ScPb2SbO6 [No. 123], +3.6% biaxial strain in (100), no Poisson relaxation by r²SCAN+rVV10 => mean electron mass 0.32 m_e
Pb2Sb2O5 [P-3m1] by HSEsol => calculated smallest direct gap 0.854 eV
SrCuP [No. 194] by PBE => density of states within about 0.2 eV of the Fermi level 0.106 states/eV per atom
CoNiSi4 [P4/mmm], +1.5% uniaxial strain along [100] by PBE => volume 13.1 Å³/atom
Ge9Si [No. 119] by Tersoff (force field) => shear modulus (Hill average) 57.78 GPa, Young's modulus (Hill average) 138.9 GPa, elastic constant C11 160.6 GPa, elastic constant C12 25.86 GPa, elastic constant C13 47.19 GPa, elastic constant C33 138.7 GPa
Cu2NbBiO6 [No. 148] by SevenNet-l3i5 (machine-learned potential) => volume 13.1 Å³/atom
CuGaS2 [No. 156], -3% biaxial strain parallel to (0001) by PET-OMat-S (machine-learned potential) => energy relative to the unstrained cell 15.96 meV/atom, mean in-plane stress, positive in tension -4.514 GPa
SnGe3 [No. 8], +1.5% [001]/[100] shear strain by PBE => density of states within about 0.4 eV of the Fermi level 0.107 states/eV per atom, energy relative to the unstrained cell 0.611 meV/atom, shear stress 0.450 GPa